Computed values

GeSi2O6 (C222), +0.8% biaxial strain in the (001) plane by DFT-PBEsol => distance from Ge to its farthest first-shell neighbor 1.732 Å, strain component in the direction normal to (001) -1.003 %